When tetragonal BaZn2GeAl (I4mm) is calculated with vdW-DF3-opt2, the density of states within about 0.2 eV of the Fermi energy is 0.338 states/eV per atom.